Computed values

formula  symmetry  functional  minimum optical phonon frequency ω_min at the Γ point (imaginary modes negative) [1/cm]
Ir3RhIn4  I4/mmm  DFT-PBEsol  78.02
SrPdNiSb2  P4/nmm  SevenNet-l3i5 (machine-learned potential)  -59.03